At the LAK on r2SCAN geometries level, an H atom (neighbours Ga at 1.60 Å (which has 3 O), Zn at 1.82 Å (4 O); nearest O at 2.50 and 2.62 Å) at interstitial H (charge -1; as H on metal; nearest metals Ga at 1.6 Å, Zn at 1.8 Å, Zn at 2.9 Å, Ga at 3.1 Å and Zn at 3.5 Å) in InGaZnO4 (amorphous) (remark: such values missed their lab check, which had only other elements; a learned potential made the glass; usually not the lowest form at this charge; includes a lasting rearrangement of the glass) shows a ²H NMR quadrupolar coupling parameter C_Q of 0.062 MHz and an asymmetry parameter of the nuclear quadrupole interaction of 0.49.
According to LAK on r2SCAN geometries, an H atom (of a hydroxyl; nearest O at 1.000 and 1.66 Å; its O has In at 2.19 Å (which has 7 O), In at 2.29 Å (4 O), In at 2.43 Å (5 O)) at interstitial H (charge -1; as a hydroxyl; nearest metals In at 2.5 Å, Zn at 2.6 Å, In at 2.7 Å, In at 2.9 Å and In at 2.9 Å) in amorphous indium-zinc oxide (2:1 In:Zn) (remark: such values missed their lab check, which had only other elements; a learned potential made the glass; it may ionize in a larger cell; metals trap two of the electrons, and in HSE06 such forms are almost never as stable as charge +1; includes a lasting rearrangement of the glass) has a ²H NMR quadrupolar coupling parameter C_Q of 0.194 MHz and an asymmetry parameter of the nuclear quadrupole interaction of 0.03.